Simulation summary

orthorhombic AgNbS3 (No. 63) by DFT (r2SCAN) -> ε2^inter(0.5 eV) 2.3, ε2^inter(0.75 eV) 3.5, ε2^inter(1 eV) 3.2, ε2^inter(1.25 eV) 3.2, ε2^inter(1.5 eV) 3.9, ε2^inter(2 eV) 7.2
monoclinic YWO4Br (No. 12) by DFT (r2SCAN) -> r2SCAN gap without SOC 2.60 eV
trigonal Sr6Rh2Pd (No. 162) by DFT (r2SCAN) -> unscreened Drude plasma energy 2.61 eV, lowest of the three principal unscreened plasma energies 2.29 eV, ħω of the lowest plasmon 5.39 eV, −Re(ε)/Im(ε) at a wavelength of 633 nm 0.45, percentage of solar radiation absorbed by an opaque slab 47 %, T_vis of a 10 nm film 46 %
AuGaO2 (P63/mmc) by r2SCAN shifted to the HSE06 gap -> static index of refraction (electronic only) 2.60, ε_inf 6.77, RI at 589 nm 2.85, long-wavelength birefringence 0.426, birefringence Δn at 589 nm 0.664, direct-transition absorption onset at α = 1 × 10⁴ cm⁻¹ 2.79 eV
tetragonal Ca2MgWO6 (No. 87) by DFT (r2SCAN) -> shortest W–O distance 1.91 Å, shortest Mg–O distance 2.01 Å, shortest Ca–O distance 2.43 Å
orthorhombic Ba2Ga3Sn (No. 25) by DFT (r2SCAN) -> average Bader charge of Ba 1.24 e, average Bader charge of Ga -0.55 e, average Bader charge of Sn -0.82 e
tetragonal Zn2SnGeP4 (No. 82) by DFT (r2SCAN) -> second-order elastic constant C11 122 GPa, second-order elastic constant C12 55.4 GPa, second-order elastic constant C13 56.9 GPa, second-order elastic constant C33 124 GPa, second-order elastic constant C44 63.0 GPa, second-order elastic constant C66 62.0 GPa
tetragonal K2BiAlTe4 (No. 121) by r2SCAN shifted to the HSE06 gap+SOC -> index of refraction at 589 nm for light polarized perpendicular to the c-axis 2.53, refractive index nc at 589 nm 3.97
orthorhombic Y4CuS3 (No. 65) by DFT (r2SCAN) -> ΔHf -1.7 eV/atom
cubic YPd7 (No. 225) by DFT (r2SCAN) -> electronic density of states at the Fermi level N(EF) 0.90 per eV per atom
hexagonal CeCuSn (No. 186) by DFT (r2SCAN) -> mean Bader atomic volume of cerium 22.2 Å³, mean Bader atomic volume of copper 19.1 Å³, mean Bader atomic volume of tin 29.8 Å³
LiYbAs (Pnma) by DFT (r2SCAN) -> real part of the dielectric constant at a wavelength of 633 nm 8.3, Im(ε) at 633 nm 3.3